HfWO<sub>5</sub> in No. 6 (+2.4% [001] uniaxial strain) was studied in r²SCAN, where its ΔE vs. the undeformed cell equals 2.129 meV/atom and its uniaxial stress (tension positive) equals 2.045 GPa.
Within PET-OMat-S (machine-learned potential), Ni<sub>3</sub>Ag<sub>3</sub>Sn<sub>2</sub> in No. 6 ((001)-plane biaxial strain: +1%) is found to have a ΔE vs. the undeformed cell of 1.503 meV/atom and a mean in-plane normal stress in the tension-positive convention of 1.425 GPa.
Within PET-MAD-S 1.6 (machine-learned potential), B<sub>4</sub>As<sub>3</sub>Sb in No. 8 ((001)-plane biaxial strain: -1%) is found to have a ΔE vs. the undeformed cell of 2.597 meV/atom and a mean in-plane normal stress in the tension-positive convention of -2.921 GPa.
Within PBEsol, ordered Mg<sub>0.2</sub>Zn<sub>0.8</sub>O in No. 8 ((100)-plane biaxial strain: +1%) is found to have a ΔE vs. the undeformed cell of 1.270 meV/atom and a mean in-plane normal stress in the tension-positive convention of 1.852 GPa.
Within PBEsol, Ba<sub>2</sub>ZrSnO<sub>6</sub> in No. 123 ((001)-plane biaxial strain: -0.5%) is found to have a ΔE vs. the undeformed cell of 0.868 meV/atom and a mean in-plane normal stress in the tension-positive convention of -1.713 GPa.
Within PBEsol, alpha-Si<sub>3</sub>N<sub>4</sub> ((0001)-plane biaxial strain: +1%, cell clamped out of plane) is found to have a ΔE vs. the undeformed cell of 3.390 meV/atom and a mean in-plane normal stress in the tension-positive convention of 5.311 GPa.
Within PBE, CaCu2O2 in I41/amd (+2.25% shear strain between [110] and [001]) (remark: doubtful: the cell may not be fully relaxed) is found to have a ΔE vs. the undeformed cell of 0.240 meV/atom and a σ<sub>shear</sub> of 0.422 GPa.
Within MACE-MPA-0 (machine-learned potential), Ti2CN in P-3m1 (+1.5% uniaxial strain along [0001]) is found to have a ΔE vs. the undeformed cell of 3.312 meV/atom and a uniaxial stress (tension positive) of 7.157 GPa.